Computed values

formula; symmetry; case; functional; remark; formation energy [eV]
Ti2CoNi2Si4; P3m1, No. 156; neutral Ni-site vacancy (next to 5 Si and 3 Ti), 36-atom host supercell, chemical potentials taken from the elemental phases; r²SCAN; -; 2.24
Cs4FeO3; P-1, No. 2; neutral O self-interstitial, 32-atom host supercell, chemical potentials taken from the elemental phases; GGA-PBEsol; -; -2.92
Sc2PtSn; P2_1/m, No. 11; neutral Sc-site vacancy (next to 4 Pt, 5 Sc and 3 Sn), 32-atom host supercell, chemical potentials taken from the elemental phases; r²SCAN; -; 2.76
VNi2Al3; P4/mmm; neutral N interstitial, 24-atom cell, from the pure elements; LDA; doubtful: it includes the strain energy of another functional's geometry; -2.98
Na2CdBr4; Cmmm, No. 65; neutral Br-site vacancy (4-fold site), 28-atom host supercell, chemical potentials taken from the elemental phases; PET-MAD-S 1.6 (machine-learned potential); -; 2.62
InGa2PAs2; Cm, No. 8; neutral Ga-site vacancy (next to 2 As and 2 P), 36-atom host supercell, chemical potentials taken from the elemental phases; MACE-MPA-0 (machine-learned potential); -; 2.43
WCrB; Pnma; neutral W vacancy, 24-atom cell, from the pure elements; r²SCAN; -; 3.24
ZrSnS3Se; Pmn2_1, No. 31; neutral Sn self-interstitial, 24-atom host supercell, chemical potentials taken from the elemental phases; r2SCAN+D3(BJ); doubtful: the cells may differ in a second way, such as a distortion that only some of them made, so their differences needn't come from the stated change; -0.32